At the HSE06 hybrid DFT level, Sc on Hf's site next to Si on Hf's site in monoclinic HfO2 (space group P21/c) (remark: some electrons of Sc_Hf–Si_Hf(-3) may be the host's own; some electrons of Si_Hf(-2) may be the host's own) shows a binding energy of the complex (positive means attraction) for Sc_Hf^- + Si_Hf^2- → (Sc_Hf–Si_Hf)^3- of -0.16 eV.

According to r2SCAN meta-GGA, P on Si's site next to interstitial F in alpha-quartz SiO2 (space group P3221) (remark: F_i can rearrange into a lower defect) has a binding energy of the complex (positive means attraction) for P_Si^+ + F_i^0 → (P_Si–F_i)^+ of 0.08 eV.

According to r2SCAN meta-GGA, a defect pair of Al at the Zr position and Si at the Zr position (Al_Zr–Si_Zr) in baddeleyite (ZrO2) has a binding energy of the complex (positive means attraction) for Al_Zr^0 + Si_Zr^0 → (Al_Zr–Si_Zr)^0 of 1.04 eV and a binding energy of the complex (positive means attraction) for Al_Zr^- + Si_Zr^0 → (Al_Zr–Si_Zr)^- of 0.87 eV.

According to PBE0, Sn on In's site next to interstitial H in bixbyite In2O3 (space group Ia-3) has a binding energy of the complex (positive means attraction) for Sn_In^+ + H_i^+ → (Sn_In–H_i)^2+ of -0.31 eV.

According to r2SCAN meta-GGA, a defect pair of Mg at the Ga position and Si at the Ga position (Mg_Ga–Si_Ga) in GaN has a binding energy of the complex (positive means attraction) for Mg_Ga^- + Si_Ga^+ → (Mg_Ga–Si_Ga)^0 of 0.56 eV.

According to HSE06 hybrid DFT, a defect pair of C at the O position and Sn at the Ga position (C_O–Sn_Ga) in monoclinic Ga2O3 has a binding energy of the complex (positive means attraction) for EF = Ev + Eg/2 of -0.57 eV, a binding energy of the complex (positive means attraction) for n-type limit, EF = Ec of 1.56 eV and a binding energy of the complex (positive means attraction) for neutral defects of 1.20 eV.

At the HSE06 hybrid DFT level, a defect pair of a Sb substitutional and an interstitial Ni atom (Sb_Si–Ni_i) in Si shows a binding energy of the complex (positive means attraction) for Sb_Si^+ + Ni_i^0 → (Sb_Si–Ni_i)^+ of -0.12 eV.

At the HSE06 hybrid DFT level, Li on Zn's site next to a vacancy of Ga in InGaZnO4 (space group P2/m) (an ordered alloy) (remark: Li_Zn–v_Ga(-4) can rearrange into a lower defect; Li_Zn–v_Ga(-4) may not be converged; Li_Zn–v_Ga can rearrange into a lower defect; v_Ga can rearrange into a lower defect) shows a binding energy of the complex (positive means attraction) for Li_Zn^- + Va_Ga^3- → (Li_Zn–Va_Ga)^4- of -1.16 eV.

According to r2SCAN meta-GGA, a defect pair of Mg at the Al position and a vacant Al site (Mg_Al–Va_Al) in theta-Al2O3 (remark: Mg_Al–v_Al(-3) may not be converged; Mg_Al–v_Al can rearrange into a lower defect) has a binding energy of the complex (positive means attraction) for Mg_Al^- + Va_Al^2- → (Mg_Al–Va_Al)^3- of -0.54 eV.

According to PBE0, a defect pair of Mg at the Hf position and Y at the Hf position (Mg_Hf–Y_Hf) in HfZrO4 (space group Pc, monoclinic) (an ordered alloy) (remark: Mg_Hf–Y_Hf(-3) can rearrange into a lower defect; Mg_Hf–Y_Hf can rearrange into a lower defect) has a binding energy of the complex (positive means attraction) for Mg_Hf^2- + Y_Hf^- → (Mg_Hf–Y_Hf)^3- of -0.27 eV.

According to HSE06 hybrid DFT, a defect pair of B at the Si position and a C self-interstitial (B_Si–C_i) in 4H-SiC has a binding energy of the complex (positive means attraction) for p-type limit, EF = Ev of 3.80 eV, a binding energy of the complex (positive means attraction) for EF = Ev + Eg/2 of 3.51 eV, a binding energy of the complex (positive means attraction) for n-type limit, EF = Ec of 1.20 eV and a binding energy of the complex (positive means attraction) for neutral defects of 4.56 eV.

According to r2SCAN meta-GGA, a defect pair of a vacant O site and an interstitial H atom (Va_O–H_i) in anatase TiO2 (space group I4_1/amd, tetragonal) has a binding energy of the complex (positive means attraction) for Va_O^2+ + H_i^+ → (Va_O–H_i)^3+ of -0.09 eV.

At the HSE06 hybrid DFT level, a defect pair of Be at the B position and a vacant B site (Be_B–Va_B) in h-BN (space group P6_3/mmc, hexagonal) (remark: Be_B–v_B(-3) may not be converged; Be_B–v_B can rearrange into a lower defect; v_B can rearrange into a lower defect) shows a binding energy of the complex (positive means attraction) for Be_B^- + Va_B^2- → (Be_B–Va_B)^3- of -0.98 eV.

At the r2SCAN meta-GGA level, interstitial N next to interstitial N in wurtzite AlN (space group P63mc) (remark: the host may rearrange around N_i–N_i(-4); N_i–N_i(-4) may not be converged) shows a binding energy of the complex (positive means attraction) for N_i^3- + N_i^- → (N_i–N_i)^4- of -0.21 eV.

According to PBE0, a defect pair of Ga at the Zn position and an interstitial H atom (Ga_Zn–H_i) in ZnO has a binding energy of the complex (positive means attraction) for Ga_Zn^+ + H_i^+ → (Ga_Zn–H_i)^2+ of -0.53 eV.

At the HSE06 hybrid DFT level, a defect pair of Hf at the Si position and O at the N position (Hf_Si–O_N) in beta-Si3N4 (remark: the host may rearrange around O_N(0)) shows a binding energy of the complex (positive means attraction) for neutral defects of 0.84 eV.